Simulation summary

V5Cr4Al [P4/mmm, #123] was studied in r2SCAN meta-GGA, where its orbital-resolved DOS at E_F for V 3d (eV⁻¹ per V atom) equals 1.00, its orbital-resolved DOS at E_F for Cr 3d (eV⁻¹ per Cr atom) equals 0.53 and its orbital-resolved DOS at E_F for Al 3p (eV⁻¹ per Al atom) equals 0.14.

Ru2PdGa3 [Cmmm, #65] was studied in r2SCAN meta-GGA, where its orbital-resolved DOS at E_F for Ru 4d (eV⁻¹ per Ru atom) equals 0.37, its orbital-resolved DOS at E_F for Pd 4d (eV⁻¹ per Pd atom) equals 0.085, its orbital-resolved DOS at E_F for Ga 4s (eV⁻¹ per Ga atom) equals 0.024 and its orbital-resolved DOS at E_F for Ga 4p (eV⁻¹ per Ga atom) equals 0.081.

Rb2CoFeSe4 [Fddd, #70] was studied in r²SCAN+rVV10, where its orbital-resolved DOS at E_F for Co 3d (eV⁻¹ per Co atom) equals 2.01, its orbital-resolved DOS at E_F for Fe 3d (eV⁻¹ per Fe atom) equals 0.12 and its orbital-resolved DOS at E_F for Se 4p (eV⁻¹ per Se atom) equals 0.40.

Within r2SCAN meta-GGA, Ir3Zn22 [C2/m, #12] is found to have an orbital-resolved DOS at E_F for Ir 5d (eV⁻¹ per Ir atom) of 0.47 and an orbital-resolved DOS at E_F for Zn 3d (eV⁻¹ per Zn atom) of 0.007.

Within r2SCAN meta-GGA, CsAu5Ga9 [P6_3/mmc, #194] is found to have an orbital-resolved DOS at E_F for Au 5d (eV⁻¹ per Au atom) of 0.099, an orbital-resolved DOS at E_F for Ga 4s (eV⁻¹ per Ga atom) of 0.082 and an orbital-resolved DOS at E_F for Ga 4p (eV⁻¹ per Ga atom) of 0.37.

Within r2SCAN meta-GGA, Sr2Mg4Zn3Ga [P-4m2] is found to have an orbital-resolved DOS at E_F for Sr 4d (eV⁻¹ per Sr atom) of 1.12, an orbital-resolved DOS at E_F for Zn 3d (eV⁻¹ per Zn atom) of 0.005, an orbital-resolved DOS at E_F for Ga 4s (eV⁻¹ per Ga atom) of 0.049 and an orbital-resolved DOS at E_F for Ga 4p (eV⁻¹ per Ga atom) of 0.69.

V2PtC [R-3m, #166] was studied in r2SCAN meta-GGA, where its orbital-resolved DOS at E_F for V 3d (eV⁻¹ per V atom) equals 0.80, its orbital-resolved DOS at E_F for Pt 5d (eV⁻¹ per Pt atom) equals 0.38 and its orbital-resolved DOS at E_F for C 2p (eV⁻¹ per C atom) equals 0.043.

Within r2SCAN meta-GGA, GdSi2 [P6/mmm] is found to have an orbital-resolved DOS at E_F for Gd 5d (eV⁻¹ per Gd atom) of 0.34, an orbital-resolved DOS at E_F for Gd 4f (eV⁻¹ per Gd atom) of 0.059 and an orbital-resolved DOS at E_F for Si 3p (eV⁻¹ per Si atom) of 0.18.

MgIn2Sn3 [Cmmm, #65] was studied in r2SCAN meta-GGA, where its orbital-resolved DOS at E_F for In 5s (eV⁻¹ per In atom) equals 0.098, its orbital-resolved DOS at E_F for In 5p (eV⁻¹ per In atom) equals 0.30, its orbital-resolved DOS at E_F for Sn 5s (eV⁻¹ per Sn atom) equals 0.066 and its orbital-resolved DOS at E_F for Sn 5p (eV⁻¹ per Sn atom) equals 0.48.

Within r2SCAN meta-GGA, Sr8PdPt2 [C2/m, #12] is found to have an orbital-resolved DOS at E_F for Sr 4d (eV⁻¹ per Sr atom) of 0.48, an orbital-resolved DOS at E_F for Pd 4d (eV⁻¹ per Pd atom) of 0.039 and an orbital-resolved DOS at E_F for Pt 5d (eV⁻¹ per Pt atom) of 0.065.

Y4Rh5In [P4/mmm, #123] was studied in r2SCAN meta-GGA, where its orbital-resolved DOS at E_F for Y 4d (eV⁻¹ per Y atom) equals 0.28, its orbital-resolved DOS at E_F for Rh 4d (eV⁻¹ per Rh atom) equals 0.41, its orbital-resolved DOS at E_F for In 5s (eV⁻¹ per In atom) equals 0.048 and its orbital-resolved DOS at E_F for In 5p (eV⁻¹ per In atom) equals 0.30.

Within r2SCAN meta-GGA, YIn2 [I41/amd] is found to have an orbital-resolved DOS at E_F for Y 4d (eV⁻¹ per Y atom) of 0.90, an orbital-resolved DOS at E_F for In 5s (eV⁻¹ per In atom) of 0.044 and an orbital-resolved DOS at E_F for In 5p (eV⁻¹ per In atom) of 0.34.

Fe2Pt6Au [C2/m, #12] was studied in r2SCAN meta-GGA, where its orbital-resolved DOS at E_F for Fe 3d (eV⁻¹ per Fe atom) equals 0.76, its orbital-resolved DOS at E_F for Pt 5d (eV⁻¹ per Pt atom) equals 0.60 and its orbital-resolved DOS at E_F for Au 5d (eV⁻¹ per Au atom) equals 0.16.

SrPdZnGe2 [I-4m2, #119] was studied in r2SCAN meta-GGA, where its orbital-resolved DOS at E_F for Sr 4d (eV⁻¹ per Sr atom) equals 0.27, its orbital-resolved DOS at E_F for Pd 4d (eV⁻¹ per Pd atom) equals 0.27, its orbital-resolved DOS at E_F for Zn 3d (eV⁻¹ per Zn atom) equals 0.014, its orbital-resolved DOS at E_F for Ge 4s (eV⁻¹ per Ge atom) equals 0.041 and its orbital-resolved DOS at E_F for Ge 4p (eV⁻¹ per Ge atom) equals 0.38.

CuAu2Zn4 [R-3m, #166] was studied in r2SCAN meta-GGA, where its orbital-resolved DOS at E_F for Cu 3d (eV⁻¹ per Cu atom) equals 0.084, its orbital-resolved DOS at E_F for Au 5d (eV⁻¹ per Au atom) equals 0.056 and its orbital-resolved DOS at E_F for Zn 3d (eV⁻¹ per Zn atom) equals 0.006.

Within r2SCAN meta-GGA, Eu3Ni13B2 [P6/mmm, #191] is found to have an orbital-resolved DOS at E_F for Eu 5d (eV⁻¹ per Eu atom) of 0.22, an orbital-resolved DOS at E_F for Eu 4f (eV⁻¹ per Eu atom) of 2.71, an orbital-resolved DOS at E_F for Ni 3d (eV⁻¹ per Ni atom) of 0.71 and an orbital-resolved DOS at E_F for B 2p (eV⁻¹ per B atom) of 0.21.